First-principles data

We ran r²SCAN+rVV10 on r²SCAN geometries on the recoil ejection of GeH2 from the surface of Si₀.₅Ge₀.₅(100)-(2×1):H surface (initially one H per dimer atom) with HCl added at a coverage of 3.3 nm⁻² (kick along the outward normal to the group GeH2 as a whole, which has 2 Ge-Ge bonds to the surface and whose Ge lies 3.37 Å below the highest atom, 1.22 nm² cell at 0 K) (remark: not checked against measurements) and found that its frozen-atom removal energy (to take neutral GeH2 far away with every atom frozen) is 4.48 eV.

We ran DFT (r2SCAN) on an O atom (neighbours Ga at 1.81 Å (which has 3 O), Ga at 2.09 Å (5 O), In at 2.09 Å (5 O); 3.63 Å from the defect) at interstitial H (charge 0; as a hydroxyl; nearest metals Ga at 2.1 Å, Ga at 2.4 Å, Zn at 2.4 Å, Ga at 2.6 Å and Ga at 3.3 Å) in a-InGaZnO (In:Ga:Zn = 1:4:1) (remark: not checked against measurements; a learned potential made the glass; it may ionize in a larger cell; this form is never the stable one in HSE06) and found that its isotropic ¹⁷O hyperfine coupling is -48.2 MHz, its principal ¹⁷O hyperfine value (smallest in size) is -32.5 MHz, its principal ¹⁷O hyperfine value (middle in size) is -33.3 MHz and its principal ¹⁷O hyperfine value (largest in size) is -78.7 MHz.

We ran r²SCAN-D4/SMD//B3LYP-D4 on the aqueous-phase reaction between HF and SiF₃(OGe(OH)₃) producing SiF₄ and Ge(OH)₄ (undissociated molecules at 1 mol/L in pure water, no explicit solvent) (remark: checked against only a few measurements; the continuum hydrates HF too weakly) and found that its Gibbs energy of reaction at 25 °C is -19.8 kJ/mol.

When the gas-phase reaction Nb(OEt)5 + NH3 → Nb(NH2)(OEt)4 + EtOH is calculated with transition-state theory on PBE0-D3(BJ) (remark: not checked against measurements; the saddle lies below the separated products; the barrier from the reactants' complex may be much higher), the log10 of the rate per molecule in s⁻¹ under 100 Pa of the co-reactant (200 °C) is 0.0, the log10 of the rate per molecule in s⁻¹ under 100 Pa of the co-reactant (300 °C) is 0.3 and the log10 of the rate per molecule in s⁻¹ under 100 Pa of the co-reactant (400 °C) is 0.6.

We ran LAK on r²SCAN geometries on an In atom (bonded to 6 O; 3.82 Å from the defect) at an O vacancy holding one H (charge +1; as H on metal; the missing O was bonded to 3 In and 1 Zn; nearest metals In at 1.9 Å, In at 2.5 Å, In at 2.5 Å, Zn at 2.6 Å and In at 3.3 Å) in a-InGaZnO (In:Ga:Zn = 5:1:3) (remark: such values missed their lab check, which had only other elements; a learned potential made the glass; includes a lasting rearrangement of the glass) and found that its quadrupole coupling C_Q of ¹¹⁵In is 105 MHz.

When Pb at the Zr position in polar orthorhombic ZrO₂ is calculated with hybrid DFT (HSE06) (remark: spin-orbit coupling matters here, and is left out; the host's gap may be too narrow), the transition level above valence band (0/-2) is 2.94 eV and the transition level below conduction band (0/-2) is 2.59 eV.

When AlN(10-10), with one OH on each top Al and one H on each top N, after adsorbing 6.5 HF per nm² (0.93 nm² cell) is calculated with r²SCAN+rVV10 (remark: a rebuilt layer, which a real surface needn't reach; the starting surface has a lower form), the mean Bader charge (added F bonded to 1 Al) is -0.89 e and the mean F-Al bond length (added F bonded to 1 Al) is 1.719 Å.

When a vacancy of O next to interstitial H in wurtzite BeO (P63mc) (charge -1, atom: O with 4 Be at 1.58 to 1.70 Å, 2.0 Å from the defect) is calculated with r²SCAN ΔSCF (remark: such values missed their lab check), the core-level O 1s binding-energy shift (relative to the perfect crystal) is -1.15 eV, the initial-state part of the O 1s shift (relative to the perfect crystal) is -1.04 eV and the final-state (screening) part of the O 1s shift (relative to the perfect crystal) is -0.11 eV.

We ran ωB97X-D3(BJ) on the gas-phase reaction Si(OCH3)3(CH2CH2CH3) + cyclo[OSiH2OSiH2OSiH2] → Si(OCH3)2(CH2CH2CH3)(OSiH2OSiH2OSiH2OCH3) (second reactant: a molecular model of a siloxane ring of three Si; surface modeled: silica) and found that its reaction entropy at 298 K and 1 bar is -169.1 J/(mol K) and its zero-point contribution to the reaction enthalpy is 4.1 kJ/mol.

When a Ga atom (bonded to 4 O; 2.66 Å from the defect) at an O vacancy holding one H (charge +1; as H on metal; the missing O was bonded to 1 In, 1 Ga and 1 Zn; nearest metals Zn at 1.8 Å, In at 2.2 Å, Ga at 2.7 Å, Zn at 3.3 Å and Zn at 3.7 Å) in a-InGaZnO (In:Ga:Zn = 1:3:2) is calculated with HSE06 on r²SCAN geometries (remark: such values missed their lab check; a learned potential made the glass), the quadrupole coupling C_Q of ⁷¹Ga is 19.4 MHz.

We ran scalar-relativistic CCSD(T) on an isolated pair of neutral Ca and Ga atoms (lowest electronic state found, classical scattering by the repulsive part of the potential, by centre-of-mass energy) (remark: not checked against measurements) and found that its momentum-transfer cross section (at 100 eV) is 3.73 Å², its momentum-transfer cross section (at 300 eV) is 2.12 Å², its momentum-transfer cross section (at 1000 eV) is 1.06 Å² and its momentum-transfer cross section (at 3000 eV) is 0.532 Å².

We ran r²SCAN+rVV10 on defective WZ Al₀.₇₅Sc₀.₂₅N ([V_cation] = 2.08% of cation sites, [V_N] = 2.08% of N sites, mutually compensating) (stress-free, one quasi-random Al35Sc12N47 cell, single domain) and found that its clamped-ion piezoelectric constant e33 is -0.41 C/m², its internal-strain part of the piezoelectric constant e33 is 2.88 C/m² and its clamped-ion elastic constant C33 is 370 GPa.

When the reaction As(SH)₃(g) → As(SH)₂(g) + SH(g) is calculated with r²SCAN-D4//ωB97X-D3(BJ) (remark: not checked against measurements), the bond dissociation energy at 0 K is 2.37 eV.

We ran DFT (r2SCAN) on the sessile Lomer edge dislocation in BP (F4̄3m) (Burgers vector 1/2⟨110⟩, line along ⟨110⟩, glide plane (001), core structure: 5/7 ring, dipole array with cores 15 Å apart) (remark: not checked against measurements; the crystal between the cell's cores is strongly sheared) and found that its smallest bond angle (at the P core) is 95 degrees, its largest bond angle (at the P core) is 126 degrees, its lowest change in an atom's Voronoi volume from the bulk (at the P core) is -12.1 % and its highest change in an atom's Voronoi volume from the bulk (at the P core) is 26.9 %.

When an Al atom inserted into amorphous LaAlO₃ (charge +1, mean over cells) is calculated with HSE06 on r²SCAN geometries (remark: not checked against measurements; a learned potential made the glass; a saddle is unconfirmed), the barrier to migrate 10 Å from its lowest site is 3.30 eV.

We ran LAK + Boltzmann transport with a constant mean free path on Zr₂InC MAX phase (P6₃/mmc) (r2SCAN structure) (remark: the same calculation in r2SCAN missed its lab check; the mean Hall coefficient's sign depends on the scattering that is assumed; so anisotropic that a polycrystal's value can lie far from the mean) and found that its ordinary weak-field Hall coefficient at 295 K (negative if electron-like) (field along a) is -0.830 ×10⁻¹⁰ m³/C, its ordinary weak-field Hall coefficient at 295 K (negative if electron-like) (field along c) is 3.93 ×10⁻¹⁰ m³/C and its ordinary weak-field Hall coefficient at 295 K (negative if electron-like) (averaged over directions) is 0.755 ×10⁻¹⁰ m³/C.

When CH₃NCH₂* dissociation to CH₃NCH* + H* at the (111) surface of rhodium is calculated with harmonic transition-state theory on optB88-vdW//rev-vdW-DF2 (remark: the same calculation in rev-vdW-DF2 missed its lab check on barriers), the log10 of the forward rate constant in s⁻¹ (200 °C) is 9.0, the log10 of the forward rate constant in s⁻¹ (300 °C) is 9.8, the log10 of the forward rate constant in s⁻¹ (400 °C) is 10.4, the log10 of the backward rate constant in s⁻¹ (300 °C, per site at unit coverages) is 6.8 and the log10 of the reaction probability per collision from the gas (300 °C) is 0.0.

When a substitutional fluorine impurity (F_O) in amorphous In-Ga-Zn-O of composition In:Ga:Zn = 2:1:1 (at an O site originally bonded to Ga at 1.86 Å, Ga at 1.88 Å, Zn at 2.10 Å, In at 2.14 Å, Fermi level at the conduction band minimum, against ½F2 and ½O2) is calculated with DD-PBE0 (remark: a learned potential made the glass; not checked against measurements; one site in one model), the formation energy (charge +1) is 0.29 eV.

When TiCpCl adsorbed on Al-terminated γ-TiAl(110) is calculated with RPBE//rev-vdW-DF2 (remark: the same calculation in rev-vdW-DF2 missed its lab check; may include the slab's own magnetism), the formation energy (against Ti(s), CH4(g), HCl(g) and H2(g)) is 3.70 eV.

When a Ga atom (neighbours O at 1.84, 1.89, 1.92 and 2.11 Å; H at 1.71 Å; nearest metal Ga at 2.90 Å; 1.71 Å from the defect) at an O vacancy holding one H (charge 0; as H on metal; the missing O was bonded to 4 Ga; nearest metals Ga at 1.6 Å, Ga at 2.0 Å, Ga at 2.2 Å, Ga at 2.2 Å and Ga at 3.3 Å) in non-crystalline Ga₂O₃ is calculated with LAK on r²SCAN geometries (remark: a learned potential made the glass; it may ionize in a larger cell; this form is never the stable one in HSE06), the net s spin on the atom (in its PAW sphere) is 0.024 electrons, the net p spin on the atom (in its PAW sphere) is 0.028 electrons and the net d spin on the atom (in its PAW sphere) is 0.006 electrons.

We ran DFT-PBEsol on a two-dimensional CuInP₂S₆ monolayer of the CuInP₂S₆ type (at -1% biaxial strain, uniform polarization reversal at fixed lattice) (remark: not checked against measurements) and found that its switching barrier is 196.70 meV per 10-atom cell.

When a vacancy of W next to a vacancy of W in 2H-WSe2 (P63/mmc) (2H polytype, at the measured lattice, charge 0, atom: W with 6 Se at 2.47 to 2.55 Å, 3.2 Å from the defect) is calculated with r²SCAN ΔSCF (remark: such values missed their lab check, which had only other elements), the core-level W 4f binding-energy shift (relative to the perfect crystal) is 0.13 eV, the initial-state part of the W 4f shift (relative to the perfect crystal) is 0.23 eV and the final-state (screening) part of the W 4f shift (relative to the perfect crystal) is -0.10 eV.

When gaseous Co(CO)3 (name: tricarbonylcobalt) is calculated with ωB97X-D3(BJ), the Hirshfeld charge on the Co atom is 0.08 e, the Hirshfeld charge on each carbonyl ligand is -0.03 e, the Hirshfeld spin population on the Co atom is 1.19 and the Hirshfeld spin population on each carbonyl ligand is -0.06.

When CsCl-type LuAu (r2SCAN structure) is calculated with DFT (r2SCAN), the mean Fermi velocity is 8.70 ×10⁵ m/s.

When Si-O acid hydrolysis of Si(NH₂)(OH)₂-OSiH₃ (SiON cluster model) by H₃O⁺(aq) (3 further explicit waters, etchant at 1 mol/L, associative path) is calculated with ωB97M-V/C-PCM//B3LYP-D4 (remark: this method missed its lab check; the change with temperature is unreliable; probably overstates the barrier, as another protonated group would leave first), the log10 of the Eyring rate per bond in s⁻¹ (80 °C, 1 mol/L of etchant) is 8.1 and the log10 of the Eyring rate per bond in s⁻¹ (160 °C, 1 mol/L of etchant) is 7.3.

We ran ωB97M-V/SMD//B3LYP-D4 on Ga–Sb bond oxidation in Ga(OH)₂(H₂O)-SbH₂ (GaSb cluster model) by aqueous H₂O₂ (3 further explicit waters, etchant at 1 mol/L, multistep oxidation) (remark: this method missed its lab check; the change with temperature is unreliable; B3LYP-D4 and ωB97M-V disagree, so the saddle may be misplaced; probably too high, as this functional overestimates saddles with a long O-O bond; the metal has fewer neighbors than in many solids, so may react far more easily than its film; the metal may hold too few waters; ωB97M-V's barriers on metals are below measured ones) and found that its Gibbs energy barrier at 80 °C (largest rise from the reactants or any minimum reached first) is 120.5 kJ/mol and its log10 of the Eyring rate per bond in s⁻¹ (80 °C, 1 mol/L of etchant) is -5.0.

When CH₃C(CH₂)CHC(CH₂)CH₂* dissociation to CH₃C(CH)CHC(CH₂)CH₂* + H* at the (101̄5) surface of ruthenium is calculated with optB88-vdW//rev-vdW-DF2 (remark: the same calculation in rev-vdW-DF2 missed its lab check), the activation barrier from the adsorbed reactant is 0.80 eV.

When the second transition state in the aqueous cleavage of the Si-Si bond of Si(SiH3)(OH)F-SiH3 (a cluster model of silicon) by HF2⁻ (3 further explicit waters, etchant at 1 mol/L, associative path; at this point: Si-Si breaks) is calculated with ωB97M-V/SMD//B3LYP-D4, the Si-Si Wiberg bond order (bond to the leaving group) is 0.20, the intrinsic atomic orbital charge on the central Si is 1.54 e and the intrinsic atomic orbital charge on the leaving Si is -0.23 e.

We ran r²SCAN + transition-state theory with a kT/h prefactor on a regular Hf-O bond near the interface of monoclinic HfO2(001) on amorphous SiO2 (0.3 Å into the monoclinic HfO2 from interface 1, total charge 0, reaction: Hf-O + HF → Hf-F + H-O) (remark: one path at one site in one model; the bonds that change differ from those named; not checked against measurements) and found that its log10 of the zero-point-corrected reverse rate per second (at 125 °C) is 10.0 and its log10 of the zero-point-corrected reverse rate per second (at 400 °C) is 11.4.

We ran r²SCAN-D4/SMD//B3LYP-D4 on Si–Cl bond cleavage in SiH₃-Cl via acid hydrolysis with H₃O⁺ in water (3 further explicit waters, etchant at 1 mol/L, associative path) (remark: this method missed its lab check; the change with temperature is unreliable; probably too high, as the hydronium must stay beside the bond) and found that its log10 of the Eyring rate per bond in s⁻¹ (80 °C, 1 mol/L of etchant) is 3.2 and its log10 of the Eyring rate per bond in s⁻¹ (160 °C, 1 mol/L of etchant) is 3.3.

When dissociation of adsorbed SiH₃Cl into SiH₂Cl* and H* on Si-terminated t-WSi₂(112) (tetragonal) is calculated with rev-vdW-DF2 (remark: this method missed its lab check; the saddle is mainly another motion than the bond's breaking), the activation barrier from the adsorbed reactant is 0.29 eV and the energy of the transition state relative to the gas-phase reactant is -0.04 eV.

When the Y–I pair (neutral atoms, isolated) (lowest electronic state found, relative to the separate atoms) is calculated with scalar-relativistic PBE0 (remark: not checked against measurements), the interaction energy (0.8 Å apart) is 616.4 eV, the interaction energy (0.9 Å apart) is 391.8 eV, the interaction energy (1 Å apart) is 260.8 eV, the interaction energy (1.1 Å apart) is 178.8 eV, the interaction energy (1.2 Å apart) is 124.0 eV and the interaction energy (1.3 Å apart) is 86.39 eV.